Calculated properties

Within r2SCAN+rVV10, the reaction O-H* + O-Si(OH)3* → (O)2Si(OH)2* + H2O (condensation; following O-H* + SiCl4 → O-SiCl3* + HCl and then O-SiCl3* + H2O → O-SiCl2(OH)* + HCl and then O-SiCl2(OH)* + H2O → O-SiCl(OH)2* + HCl and then O-SiCl(OH)2* + H2O → O-Si(OH)3* + HCl; the grafted Si is bonded to one O of the surface) on amorphous SiO2 with 4.1 OH per nm² (1.45 nm² cell) (remark: one patch of a glass that a learned potential made) is found to have a Δμ_z per cell (z outward, surface after the step minus surface before, any gaseous product removed) of -0.38 e Å. the gas-phase reaction GaCl2(Me-amd) → GaCl2 + Me-amd (Me-amd: N,N'-dimethylacetamidinato) was studied in a collision-limit estimate on r2SCAN-D4//PBE0-D3(BJ) (remark: not checked against measurements), where its log10 of an upper bound on the high-pressure rate constant in s⁻¹ at 200 °C equals -21.8, its log10 of an upper bound on the high-pressure rate constant in s⁻¹ at 300 °C equals -14.5 and its log10 of an upper bound on the high-pressure rate constant in s⁻¹ at 400 °C equals -9.3. Within DD-PBE0 on HSE06 geometries, Mn on Ga's site next to interstitial F in wurtzite GaN (P63mc) (charge -1, spin 2, about Cs symmetry, nucleus: Ga with 4 N at 1.89 to 1.96 Å, 3.23 Å from the atom with the most spin, mean of 2 alike) is found to have a nuclear quadrupole coupling constant (NQCC) of gallium-69 of -11.2 MHz and a net unpaired spin inside the atomic Voronoi polyhedron of 0.006 electrons. The reaction H2O → OH* + H* (dissociative adsorption) on bare β-Si3N4(0001) (1.50 nm² surface cell) was studied in r2SCAN+rVV10, where its computed energy gap of the unreacted thin slab including surface states equals 2.87 eV. Within DFT (r2SCAN), an O atom (bonded to 4 Zn; to 5 Zn without the defect; 3.02 Å from the defect) at an O vacancy with one H 2.6 Å away (charge -1; as H on metal; the missing O was bonded to 1 Ga and 2 Zn; the metals nearest to the vacant site are Zn at 1.4 Å, Zn at 1.5 Å, Zn at 1.8 Å, Ga at 2.5 Å and Zn at 2.9 Å) in amorphous GaZnO_x (Ga/Zn = 1/5) (remark: not checked against measurements; a learned potential made the glass; it may ionize in a larger cell; metals trap two of the electrons, and in HSE06 such forms are almost never as stable as charge +1; without the cell's charged background, about 0.2 eV higher per unit of positive charge; with the core hole its sign may differ) is found to have an initial-state O 1s core-level binding energy shift relative to the O average in the defect-free film of -0.53 eV and an O 1s binding energy shift in the initial-state approximation, relative to the same atom without the defect of -0.04 eV. Within rev-vdW-DF2, the reaction Al(CH3)Cl* → AlCl* + CH3* on Al/Rh-terminated RhAl(110) precovered with 5.9 Al(CH3) per nm² (1.01 nm² cell) (remark: this method puts whole depositions too far uphill; the layer rearranges into a higher form than its reference, and a lower one may exist) is found to have a reaction energy for separately adsorbed reactants and products of 1.25 eV. the gas-phase conversion of GeCl4 to GeBrCl3 via protonolysis by HBr with release of HCl was studied in transition-state theory with Eckart tunneling on PBE0-D3(BJ)//ωB97X-D3(BJ) (remark: the same calculation in ωB97M-V missed its lab check on rates), where its log10 of the high-pressure-limit rate constant (cm³ molecule⁻¹ s⁻¹) at 100 °C equals -29.5, its log10 of the high-pressure-limit rate constant (cm³ molecule⁻¹ s⁻¹) at 200 °C equals -25.9, its log10 of the high-pressure-limit rate constant (cm³ molecule⁻¹ s⁻¹) at 300 °C equals -23.6 and its log10 of the high-pressure-limit rate constant (cm³ molecule⁻¹ s⁻¹) at 400 °C equals -21.9. Within DFT (r2SCAN), B at an interstitial site in divanadium nitride (V2N) (P-31m, trigonal) (most stable site, B next to 6 V and 1 N, host N displaced off the lattice sites, B taken from α-rhombohedral B) (remark: not checked against measurements; the lowest interstitial has a host atom off its site, which may take a high barrier to reach; in the undisturbed crystal it would dissolve less, bind to vacancies more strongly and perhaps move faster) is found to have a solution energy E_sol excluding zero-point energy of 0.63 eV.